Compound; Symmetry; Case; Theory; Result
Pt2RhNiMg4Sb4; I222; -; PBEsol+DMFT; "largest lasting moment of a d shell in the paramagnet 0.131 μB; largest instantaneous moment of a d shell 1.075 μB; mass enhancement of the quasiparticles 1.131"
Ru3Cu4Co intermetallic; Amm2; on the lattice of Ru3Rh4Co; PBEsol+DMFT; "largest lasting moment of a d shell in the paramagnet 1.091 μB; largest instantaneous moment of a d shell 1.764 μB; mass enhancement of the quasiparticles 1.800"
Cr2Zr2CN3; Imm2; on the lattice of Zr2Mo2CN3; PBEsol+DMFT; "largest lasting moment of a d shell in the paramagnet 0.806 μB; largest instantaneous moment of a d shell 2.049 μB; mass enhancement of the quasiparticles 1.909"
MoAu5 intermetallic; P2/m; +1.6% biaxial strain in the (001) plane; PBEsol+DMFT; "largest lasting moment of a d shell in the paramagnet 2.019 μB; largest instantaneous moment of a d shell 2.653 μB"
Fe2CoPt3Ni2; R3m; -; PBEsol+DMFT; "largest lasting moment of a d shell in the paramagnet 2.520 μB; largest instantaneous moment of a d shell 2.768 μB"
LaPdAl intermetallic; P-6m2; -; PBEsol+DMFT; "largest lasting moment of a d shell in the paramagnet 0.014 μB; largest instantaneous moment of a d shell 0.712 μB; mass enhancement of the quasiparticles 1.004"
Sr2PtCoSi2; P-4m2; -1.6% biaxial strain in the (001) plane; PBEsol+DMFT; "largest lasting moment of a d shell in the paramagnet 0.151 μB; largest instantaneous moment of a d shell 1.376 μB; mass enhancement of the quasiparticles 1.116"
NiCo6Ge (nickel cobalt germanide); P-6m2; +1.5% biaxial strain in the (0001) plane, other dimensions held; PBEsol+DMFT; "largest lasting moment of a d shell in the paramagnet 0.736 μB; largest instantaneous moment of a d shell 1.583 μB; mass enhancement of the quasiparticles 2.181"